DFT results

K2CdZnBi2(11-20) surface [P-6m2], 4.8 Å film / DFT-r2SCAN / γ_surf 0.4 J m⁻²
C40 chromium disilicide(0001) surface [P6_222], 6.4 Å film / DFT-PBE (remark: doubtful) / γ_surf 1.9 J m⁻²
FeTa2O6 [P42/mnm], (100) surface, 7.2 Å film / DFT-r2SCAN (remark: doubtful: it includes the strain energy of another functional's geometry) / γ_surf 1.2 J m⁻²
Hf2Si (dihafnium silicide) [I4/mcm], (101) surface, 14.0 Å film / SevenNet-0 (machine-learned potential) / γ_surf 2.1 J m⁻²
NbV2Si6(001) surface [C222], 12.8 Å film / DFT-PBEsol / γ_surf 2.5 J m⁻²
SnSi4CGe4(100) surface [Imm2], 5.7 Å film / DFT-PBE / γ_surf 0.8 J m⁻²
hexagonal close-packed elemental potassium(0001) surface, 11.7 Å film / PET-OMAD-S (machine-learned potential) / γ_surf 0.1 J m⁻² [experiment: K (Im-3m): mean surface energy = 0.12 J/m²]
In2GaP3 [I-4m2], (100) surface, 10.1 Å film / SevenNet-0 (machine-learned potential) / γ_surf 0.6 J m⁻²